Simulation summary

According to PBE+D3, germanium at the gallium position (site 3 of 4) in Ga4SbAs3 in P3m1 (substituted fraction x = 1/16) (remark: doubtful) has a total spin moment per cell of 0.001 μB and a maximum local spin moment of 0.000 μB.
According to DFT (r2SCAN), LiVF3 in R3c has a theoretical width of the largest electronic gap close to E_F of 2.161 eV and a theoretical electronic gap between occupied and empty levels of 2.161 eV.
According to DFT (r2SCAN), Mg5CdSe4S2 in Cm has a theoretical bandgap of 3.09 eV.
According to r2SCAN+D3(BJ), a free-standing 2D crystal of 4H-SnS2 (1 layer thick) (remark: doubtful: it includes the strain energy of another functional's geometry) has a ΔE_f of -0.54 eV atom⁻¹.